Simulation summary

A (100)-cut slab of Rh$_{7}$V$_{3}$ (film thickness ~13 Å, {110}-oriented with respect to the parent cubic axes, Au in place of the outermost Rh) was studied in r²SCAN, where its work function equals 4.36 eV. A 2D sheet of Br$_{2}$Ca$_{3}$Cu$_{2}$O$_{4}$ [I4/mmm] (1-layer) was studied in r2SCAN+D3(BJ)-ATM, where its work function equals 5.72 eV. a (0 1 0)-oriented MoN$_{2}$Zr surface [Pnma] (d$_{slab}$ = 6.1 Å) was studied in HSE06, where its work function equals 3.66 eV. Within PBEsol, the (110) surface of HfTi2C2N [I4mm] (4.4 Å film) is found to have a work function of 3.20 eV. A (010)-cut slab of Bi$_{7}$La$_{3}$ (approx. thickness 13 Å, As instead of the outermost Bi) was studied in HSE06, where its work function equals 3.21 eV. Within HISS, the (001) surface of Rh4InSn6 [I-42m] (4.8 Å film) is found to have a work function of 4.78 eV. a (1 1 0)-oriented RuV$_{3}$ surface [Fm$\bar{3}$m] (d$_{slab}$ = 6.3 Å) was studied in PBEsol, where its work function equals 4.79 eV. Within HSE06, a (1 0 0)-oriented Al$_{2}$HfTi$_{2}$ surface [P4/mbm] (d$_{slab}$ = 14.7 Å) is found to have a work function of 3.93 eV. Within GAM, cadmium substituting for gallium (next to 1 Ga, 1 S and 2 Te) in a sheet of Ga$_{2}$STe (substitution level 1/16) is found to have a work function of 5.27 eV. Within r²SCAN, a (10-10) film of AuBi (about 12 Å thick, with Sb for the outermost Bi) is found to have a work function of 4.46 eV. Within LDA, a (1 1 0)-oriented Rh$_{8}$Sn surface [I4/mmm] (d$_{slab}$ = 11.5 Å) is found to have a work function of 5.39 eV. Within PBEsol, the (311) surface of MoCr [Fd-3m] (5.4 Å film) is found to have a work function of 4.12 eV.